Calculated properties

Formula & Space group & Functional & Remark & Result \\
\hline
ScGd$_{3}$O$_{6}$ & #36 & r2SCAN & the magnetic order is undecided & maximum local magnetic moment 6.86 Bohr magnetons; volume magnetization μ$_{0M}$ 0.00 T; lowest energy among non-FM spin configurations, referenced to FM -4 meV per magnetic atom \\
InCd$_{2}$NaTe$_{4}$ & #121 & HSE06 & - & total magnetic moment per atom 0.00 Bohr magnetons per atom \\
ZnCu$_{2}$SiTe$_{2}$S$_{2}$ & #5 & r²SCAN+rVV10 & - & crystallographic density D$_{x}$ 5.19 g/cc; signed distance to the hull of all other phases (positive above) 50 meV/atom; energy of cohesion 3.64 eV atom⁻¹ \\
defect chalcopyrite mercury gallium telluride & - & DD-r²SCANH with spin-orbit coupling & - & DD-r²SCANH E$_{g}$(min. direct) − E$_{g}$(fundamental) 0.00 eV \\
WC-type ZrSe & - & r2SCAN & - & hyperbolic bandwidth 0.00 eV; C* 2; CIELAB L* 74; a* value 1; b* 2; fraction of incident solar radiation absorbed by a flat surface 53 % \\
NbBO4 & I41/amd & r2SCAN & - & bulk modulus B 279 GPa \\
InAgTeSe & #9 & strained cells' stresses (r²SCAN+rVV10) & - & P-wave modulus (AMSET input) 66 GPa \\
PtPdBaSb$_{2}$ & #129 & r2SCAN & - & crystallographic density D$_{x}$ 9.28 g/cc; signed distance to the hull of all other phases (positive above) -16 meV/atom; energy of cohesion 4.29 eV atom⁻¹; electronic DOS g(E$_{F}$) 0.51 per eV per atom \\